{"compound": "TaNi", "space_group": "P4/mmm, tetragonal", "method": "PBEsol", "mean atomic volume [Å³ per atom]": 13.9}
{"compound": "L12 Ni3Ge", "method": "LDA", "mean atomic volume [Å³ per atom]": 10.6}
{"compound": "ZnPbO3", "space_group": "R32, rhombohedral", "method": "r2SCAN+rVV10", "mean atomic volume [Å³ per atom]": 12.2}
{"compound": "HfZnNiAl", "space_group": "P63mc, hexagonal", "method": "AM05", "mean atomic volume [Å³ per atom]": 14.9}